According to CHGNet 0.3.0 (machine-learned potential), orthorhombic tantalum(V) nitride (+1% biaxial (100) strain at constant perpendicular cell length) has a strain-induced change in total energy of 3.114 meV per atom and an average in-plane normal stress (+ tensile, − compressive) of 3.741 GPa. At the r2SCAN level, Al$_2$InGa$_5$As$_7$Sb (#6) ([001] axis strained uniaxially by +0.5%) shows a strain-induced change in total energy of 0.202 meV per atom and a uniaxial stress σ (positive in tension) of 0.583 GPa. At the optB88-vdW level, MgHg$_2$ZnTe$_4$ (#25) ([001] axis strained uniaxially by -2%) shows a strain-induced change in total energy of 0.843 meV per atom and a uniaxial stress σ (positive in tension) of -0.363 GPa. According to MACE-MPA-0 (machine-learned potential), IrNi$_5$ (#189) ((0001) biaxial strain, ε = +0.75%) has a strain-induced change in total energy of 1.811 meV per atom and an average in-plane normal stress (+ tensile, − compressive) of 3.271 GPa. According to PBEsol, 87R-silicon carbide ([1$\bar{1}$00] axis strained uniaxially by -0.75%) has a strain-induced change in total energy of 0.847 meV per atom and a uniaxial stress σ (positive in tension) of -3.503 GPa. At the CHGNet 0.3.0 (machine-learned potential) level, CeCoGeH (#129) ((110) biaxial strain, ε = -0.8%) (remark: doubtful: it relaxed to a cell whose proportions differ from the given one's by over 8%) shows a strain-induced change in total energy of 0.576 meV per atom and an average in-plane normal stress (+ tensile, − compressive) of -0.861 GPa. According to HSE06, MgCd$_3$Zn$_2$S$_6$ (#156) (-3% biaxial (11$\bar{2}$0) strain at constant perpendicular cell length) (remark: doubtful: two programs disagree under PBEsol) has a strain-induced change in total energy of 21.18 meV per atom. According to PBEsol, zinc tantalate (#5) ((001) biaxial strain, ε = -1.2%) has a strain-induced change in total energy of 3.059 meV per atom and an average in-plane normal stress (+ tensile, − compressive) of -3.026 GPa. According to r2SCAN, RbPbBi (#186) (+3% biaxial (11$\bar{2}$0) strain at constant perpendicular cell length) has a strain-induced change in total energy of 9.337 meV per atom and an average in-plane normal stress (+ tensile, − compressive) of 1.101 GPa. According to r2SCAN, KLiCrO4 (I-4) (-1% biaxial strain in the (001) plane) has a strain-induced change in total energy of 0.462 meV per atom and an average in-plane normal stress (+ tensile, − compressive) of -0.297 GPa. At the MACE-MPA-0 (machine-learned potential) level, barium tetragermanate (#150) ((11$\bar{2}$0) biaxial strain, ε = -1.6%) shows a strain-induced change in total energy of 3.598 meV per atom and an average in-plane normal stress (+ tensile, − compressive) of -2.612 GPa. According to r2SCAN, Pt$_3$Pd$_2$In (#70) (-3% biaxial (001) strain at constant perpendicular cell length) (remark: doubtful) has a strain-induced change in total energy of 45.25 meV per atom. According to MACE-MPA-0 (machine-learned potential), Ba$_2$FePtO$_6$ (#225) ((110) biaxial strain, ε = +1.6%) has a strain-induced change in total energy of 5.359 meV per atom and an average in-plane normal stress (+ tensile, − compressive) of 3.864 GPa. At the PET-MAD-S 1.6 (machine-learned potential) level, B2 iron monosilicide ((111) biaxial strain, ε = +1.5%) shows a strain-induced change in total energy of 6.848 meV per atom and an average in-plane normal stress (+ tensile, − compressive) of 7.023 GPa. At the PBEsol level, Hf$_3$ZrO$_8$ (#121) ((001) biaxial strain, ε = -1%) shows a strain-induced change in total energy of 4.102 meV per atom and an average in-plane normal stress (+ tensile, − compressive) of -6.054 GPa. According to PET-OMAD-S (machine-learned potential), VCuAl (P4/nmm) (-0.5% biaxial strain in the (100) plane) has a strain-induced change in total energy of 0.285 meV per atom and an average in-plane normal stress (+ tensile, − compressive) of -0.665 GPa. At the r2SCAN level, tetragonal CaTiO3 (I4/mcm) (+2.25% shear strain between [100] and [001]) shows a strain-induced change in total energy of 2.131 meV per atom and a shear stress component of 2.657 GPa. According to PBEsol, antifluorite potassium hexachlorostannate ((001) biaxial strain, ε = -1%) has a strain-induced change in total energy of 0.679 meV per atom and an average in-plane normal stress (+ tensile, − compressive) of -0.243 GPa. According to r2SCAN, Ag$_2$HgSiSe$_2$Te$_2$ (#6) ([001] axis strained by -3.6%, remaining dimensions unchanged) has a strain-induced change in total energy of 7.979 meV per atom and a uniaxial stress σ (positive in tension) of -2.456 GPa. At the PET-OMat-S (machine-learned potential) level, Na3PuO4 (Fmmm) (+2.4% biaxial strain in the (001) plane) shows a strain-induced change in total energy of 5.749 meV per atom and an average in-plane normal stress (+ tensile, − compressive) of 2.805 GPa. At the PET-OMat-S (machine-learned potential) level, Fe$_2$ZnSi (#123) ([001] axis strained uniaxially by +3%) shows a strain-induced change in total energy of 2.485 meV per atom and a uniaxial stress σ (positive in tension) of 2.256 GPa. According to r2SCAN, Pb$_5$HgS$_6$ (#12) ((001) biaxial strain, ε = -1.6%) has a strain-induced change in total energy of 3.206 meV per atom and an average in-plane normal stress (+ tensile, − compressive) of -1.229 GPa. According to PET-MAD-S 1.6+D3(BJ) (machine-learned potential), C$_{11}$H$_7$N (#4) (+2.25% biaxial (001) strain at constant perpendicular cell length) has a strain-induced change in total energy of 0.558 meV per atom and an average in-plane normal stress (+ tensile, − compressive) of 0.380 GPa. At the MACE-MPA-0 (machine-learned potential) level, Nb$_5$B$_6$ (#65) ((001) biaxial strain, ε = -0.5%) shows a strain-induced change in total energy of 1.046 meV per atom and an average in-plane normal stress (+ tensile, − compressive) of -3.062 GPa. At the GFN1-xTB (tight binding) level, Ga$_6$As$_3$P$_2$Sb (#8) ([001] axis strained uniaxially by +3%) shows a strain-induced change in total energy of 6.067 meV per atom and a uniaxial stress σ (positive in tension) of 2.419 GPa. According to PBEsol, NiCuAl4 (P3m1) (-1% biaxial strain in the (10-10) plane) (remark: doubtful) has a strain-induced change in total energy of 1.807 meV per atom. According to r²SCAN+D3(BJ), C$_{10}$H$_{10}$Br$_4$N$_2$Pt (#12) (+4.5% shear deformation between [001] and [010]) has a strain-induced change in total energy of 0.043 meV per atom and a shear stress component of 0.023 GPa. According to SevenNet-l3i5+D3(BJ) (machine-learned potential), Hg$_4$STe$_3$ (#215) ((001) biaxial strain, ε = -0.75%) has a strain-induced change in total energy of 0.271 meV per atom and an average in-plane normal stress (+ tensile, − compressive) of -0.176 GPa. According to CHGNet 0.3.0 (machine-learned potential), Zr$_3$Co$_2$Ga$_3$ (#189) (+4.5% shear deformation between [1$\bar{1}$00] and [0001]) has a strain-induced change in total energy of 1.729 meV per atom and a shear stress component of 0.745 GPa. According to EAM (force field), TiWMoCo (#44) ([010] axis strained by +1%, remaining dimensions unchanged) has a strain-induced change in total energy of 1.480 meV per atom and a uniaxial stress σ (positive in tension) of 3.079 GPa. At the PBEsol level, MgGa2O4 (Pnma) (+1.12% shear strain between [100] and [010]) shows a strain-induced change in total energy of 0.208 meV per atom and a shear stress component of 0.622 GPa. At the r²SCAN-L level, TaAsP (#13) ([010] axis strained uniaxially by -1.6%) shows a strain-induced change in total energy of 3.379 meV per atom and a uniaxial stress σ (positive in tension) of -3.825 GPa.